First-principles data

Compound; Symmetry; Case; Method; DFT energy gap at the PBEsol level [eV]
Ba2NiThO6; Fm-3m; compare: mixture; GGA-PBEsol; 1.29